First-principles data

Si(111), with one H on each top Si atom, then modified (added H: 10.4 per nm²), recoil ejection of SiH2 from the surface, kick along the outward normal to the group SiH2 as a whole, which has 2 Si-Si bonds to the surface and whose Si lies 1.48 Å below the highest atom, 1.15 nm² cell at 0 K by PBEsol on r²SCAN geometries (remark: the same calculation in r2SCAN missed its lab check on differences between elements' cohesive energies) => energy to remove a neutral SiH2 fragment to infinity without any relaxation 5.33 eV